Computed values

- low-density amorphous InGaZnO4 (5.53 g/cm³), O atom (bonded to 1 In, 1 Ga and 2 Zn; 2.95 Å from the defect) at an O vacancy holding two H (charge +2; as one H on metal and a hydroxyl; the missing O was bonded to 4 In; nearest metals In at 2.3 Å, In at 2.3 Å, In at 2.3 Å, In at 2.6 Å and Ga at 3.6 Å): r²SCAN (remark: such values missed their lab check; a learned potential made the glass) ¹⁷O quadrupole coupling C_Q (eQV_zz/h) 3.95 MHz, η_Q 0.26
- the asymmetric 54.0° grain boundary (-2 -11 8)/(-4 -1 2) (Σ63) in fcc Ir: r²SCAN (remark: a lower structure may exist) V_xs/A 0.38 Å, shortest Ir–Ir interatomic distance 2.41 Å
- reaction Mo(CH2CHCH2)Cp(CO)2* + H* → Mo(CH2CHCH2)(CO)2* + CpH* on Mo(110) precovered with 4.6 H per nm², supercell area of 1.75 nm²: optB88-vdW//rev-vdW-DF2 (remark: the same calculation in rev-vdW-DF2 missed its lab check on clean surfaces' barriers; a bond is so stretched that an adsorbate may be little more than its pieces; an adsorbed state may be short-lived; the barrier may be far too high, as the path may not begin at the reactant's lowest pose; the barrier may be too low, as DFT didn't follow the whole path; DFT didn't follow the whole path) barrier height from the separately adsorbed reactants 2.87 eV
- amorphous oxide with a metal composition of In:Ga:Zn = 1:1:4, In atom (bonded to 5 O; 2.47 Å from the defect) at interstitial H (charge +1; as a hydroxyl; nearest metals In at 2.5 Å, Zn at 2.5 Å, Zn at 2.5 Å, Zn at 2.7 Å and In at 2.8 Å): LAK on r2SCAN geometries (remark: such values missed their lab check, which had only other elements; a learned potential made the glass; includes a lasting rearrangement of the glass) ¹¹⁵In NQCC (C_Q) 211 MHz